DFT results

Zn6SeSTe4 (space group C222) / PW91 (remark: doubtful: it includes the strain energy of another functional's geometry) / enthalpy of mixing ΔH_mix from the I-4m2 end members Zn3STe2 and Zn3SeTe2: -0.478 meV per atom